Simulation summary

We ran rev-vdW-DF2 on gaseous Ni(tmeda)(acac)2 (from the crystal with space group Pc, 2 formula units per primitive cell) and found that its lowest harmonic wavenumber is 27 cm-1. When gaseous C9H27Ge3P (SMILES [CH3][Ge]([CH3])([CH3])[P]([Ge]([CH3])([CH3])[CH3])[Ge]([CH3])([CH3])[CH3]) (from the solid, SG P21/c, 4 formula units in the primitive cell, packing transferred from the Si analogue (hypothetical)) is calculated with rev-vdW-DF2, the lowest harmonic wavenumber is 53 cm-1. We ran rev-vdW-DF2 on gaseous TiC10H27N3Si, the monomer of Ti2(C6H15NSi)2(NMe2)4 (C6H15NSi has SMILES CC[Si]([N-2])(CC)CC) (from the crystal structure (P21/c, Z = 2, primitive cell)) and found that its lowest harmonic wavenumber is 4 cm-1.